Calculated properties

amorphous SiCN:H with a hydrogen content of 39 at.% (simulation cell Si36N22C28H54), reaction Si-CH3 + H2S → Si-SH + CH4 of one molecule with one Si-CH3 bond, at one 1.87 Å bond picked for a low product, with the attacked Si bonded to 2 N and 2 C, and the leaving C to 3 H and 1 Si at angles of 109°, 110° and 114° to the bond, at the transition state; r²SCAN+rVV10 (remark: the glass is a bond-switching model; other bonds change too); Bader atomic charge Q of the attacked silicon centre 2.81 e; Bader effective charge of the departing C atom -0.47 e; net atomic charge of the molecule's S from Bader analysis -0.50 e; net Bader charge on the transferring H 0.24 e